Computed values

compound, space group, functional, remark, result, experimental value
Zr4BiSbP2, P-6m2, DFT-r2SCAN, "metallic, and in good metals electrons carry most of the heat", Pugh ratio (K/G) 1.67; longitudinal wave velocity 5.37 km/s; S-wave velocity VS 3.10 km/s; average sound speed v_avg 3.44 km/s; Debye temperature 368 K; minimum lattice contribution to the thermal conductivity 0.83 W m⁻¹ K⁻¹, -
C6H8CuN6O8, P2_1/c, r2SCAN+rVV10 shifted to the HSE06 gap, -, static index of refraction (electronic only) 1.81; high-frequency relative permittivity 3.26; n at 589 nm 1.85; Δn(λ → ∞) 0.456; 589 nm birefringence 0.511; Abbe value 23, -
calcium magnesium chromium oxide (CaMg14CrO16), Pmmm, r2SCAN+U, -, hull distance 70 meV/atom; crystal density 3.67 g cm⁻³, -
HfNbSn intermetallic, P4/nmm, DFT-r2SCAN, -, Fermi-level DOS including spin-orbit effects 0.43 per eV per atom, -
TlReF6, C2/m, DFT-r2SCAN, -, E_form -2.33 eV per atom, -
iron chromium oxide (Fe2CrO5), C2/c, DFT-HSE06, -, calculated VBM–CBM gap 2.00 eV, -
Al2SbAs, I-42d, r2SCAN+rVV10, -, hull distance 19 meV/atom; atomisation energy per atom 3.74 eV per atom; crystal density 4.04 g cm⁻³; energy of formation including the spin-orbit interaction -0.403 eV per atom, -
TmAsSe, Pnma, DFT-r2SCAN, -, shortest As–As distance 2.56 Å; first-neighbor distance r(Tm–Se) 2.85 Å, -
scandium iridium germanide (ScIrGe), Pnma, DFT-r2SCAN, -, V/N 16.7 Å³ per atom, -
NaPd3Sn2 intermetallic, P6mm, DFT-r2SCAN, -, V/N 20.4 Å³ per atom, -
ScZr2NiCu2Al3, Amm2, DFT-r2SCAN, -, "L* 77; redness (a*) 1; CIELAB b* (+ yellow, − blue) 0.00; C* value in CIELAB color space 1", -
sodium thallium plutonium oxide (Na2Tl3PuO6), C2/m, DFT-r2SCAN, -, hole mass 2° off [101] 0.79 m0; effective mass of holes in the b direction 0.97 m0; hole mass 2° off [10−1] 1.2 m0, -
Sc2Mg3Ag2Au intermetallic, P-4m2, DFT-r2SCAN, -, spectral reflectance R(λ) at 450 nm 46 %; spectral reflectance R(λ) at 550 nm 50 %; spectral reflectance R(λ) at 633 nm 52 %; spectral reflectance R(λ) at 650 nm 53 %, -
PdF2-type NiF2, Pa-3, r2SCAN+U, -, pressure derivative of the band gap -2.5 meV/GPa; calculated band gap volume deformation potential 0.35 eV; calculated dE_g^dir/d ln V 0.28 eV; logarithmic volume derivative of the magnetic moment 0.04; bulk modulus 140 GPa, NiF2 (P42/mnm): bulk modulus = 120.7 GPa (adiabatic)
KLa2CuS4, Cmcm, r2SCAN+rVV10, -, elastic constant C44 20.0 GPa; elastic constant C55 26.8 GPa; elastic constant C66 34.9 GPa, -
ZnSbAsO6, P-31c, DFT-r2SCAN, -, compression modulus 155 GPa, -
Tl2CdGeBr6, R3, r2SCAN+rVV10, -, "DOS effective mass md* of the conduction band 0.76 m0; 300 K effective density of conduction-band states NC 1.7e+19 cm⁻³; energy separation between the two lowest conduction bands 1.76 eV; hole effective mass 0.86 m0; m*_DOS,h 2.3 m0; valence-band effective DOS at 300 K 8.7e+19 cm⁻³", -
lutetium aluminum silicide (Lu2AlSi2), Immm, DFT-r2SCAN, -, 3p orbital population per Si atom (occupied states) 2.9; EF-referenced center of mass of the occupied Si 3p partial DOS -3.27 eV, -
Mg3Ni2PdIn3, P-62m, DFT-r2SCAN, -, Ni-3d N(EF) per eV per Ni atom 0.54; Pd-4d N(EF) per eV per Pd atom 0.11; In-5s N(EF) per eV per In atom 0.084; In-5p N(EF) per eV per In atom 0.42, -
Sc2MgRu intermetallic, P4/mmm, DFT-r2SCAN, -, Sc-3d N(EF) per eV per Sc atom 0.38; Ru-4d N(EF) per eV per Ru atom 0.23, -
SrAuIn intermetallic, P-62m, DFT-r2SCAN, -, ε1 at 633 nm -9.9; imaginary permittivity ε″ at 633 nm 15, -
francium molybdenum bromide (FrMoBr6), C2/c, r2SCAN+U+rVV10, -, hull distance 89 meV/atom; crystal density 5.11 g cm⁻³; energy of formation including the spin-orbit interaction -0.902 eV per atom, -
zirconium tin antimonide (Zr5SnSb2), I4/mcm, DFT-r2SCAN, -, average interband ε₂ between 800 and 2500 nm 33, -
indium aluminum chromium oxide (In2AlCrO6), R3, r2SCAN+U, -, pressure derivative of the band gap -0.8 meV/GPa; calculated band gap volume deformation potential 0.15 eV; calculated dE_g^dir/d ln V -1.04 eV; logarithmic volume derivative of the magnetic moment 0.16; bulk modulus 189 GPa, -
iron cobalt germanide (FeCo4Ge), C2/m, DFT-r2SCAN, -, net spin moment 1.61 Bohr magnetons per atom, -
lead aluminate, Ama2, DFT-r2SCAN, -, "effective mass of holes in the b direction 1.5 m0; a-axis hole mass mh,a 2.2 m0; mh* (∥ c) 12 m0", -
thallium yttrium cobalt chloride (TlYCo2Cl8), R-3, r2SCAN+U+rVV10 shifted to the HSE06 gap, -, photon energy hν at the 1 per micron onset of direct absorption 4.51 eV; calculated absorption onset energy minus bandgap 0.19 eV; photon energy hν at the 10 per micron onset of direct absorption 5.56 eV; absorption coefficient at 589 nm from direct transitions 0.00 per μm; theoretical maximum power conversion efficiency of a 0.5 μm thick solar cell from direct absorption 0.0 %, -
Ta5Mo3 intermetallic, P2/m, DFT-r2SCAN, "metallic, and in good metals electrons carry most of the heat", Pugh ratio (K/G) 3.09; longitudinal wave velocity 4.73 km/s; S-wave velocity VS 2.25 km/s; average sound speed v_avg 2.53 km/s; Debye temperature 293 K; minimum lattice contribution to the thermal conductivity 0.78 W m⁻¹ K⁻¹, -
copper scandium tungsten oxide (CuScW2O8), P-1, DFT-r2SCAN, -, Pugh ratio (K/G) 1.96; longitudinal wave velocity 5.25 km/s; S-wave velocity VS 2.90 km/s; average sound speed v_avg 3.23 km/s; Debye temperature 421 K; minimum lattice contribution to the thermal conductivity 1.2 W m⁻¹ K⁻¹, -
Zr6RhPd intermetallic, R-3, DFT-r2SCAN, -, 4d orbital population per Zr atom (occupied states) 3.1; EF-referenced center of mass of the occupied Zr 4d partial DOS -1.52 eV; 4d orbital population per Rh atom (occupied states) 8.2; EF-referenced center of mass of the occupied Rh 4d partial DOS -2.79 eV; 4d orbital population per Pd atom (occupied states) 9.1; EF-referenced center of mass of the occupied Pd 4d partial DOS -3.44 eV, -
K2LiTiBr6, P21/c, r2SCAN+U+rVV10, -, mean Bader effective charge QB of K 0.85 e; mean Bader effective charge QB of Li 0.92 e; mean Bader effective charge QB of Ti 1.82 e; mean Bader effective charge QB of Br -0.74 e, -
Cs2Cd2Te2S, C2/m, r2SCAN+rVV10, -, E_form -1.01 eV per atom, -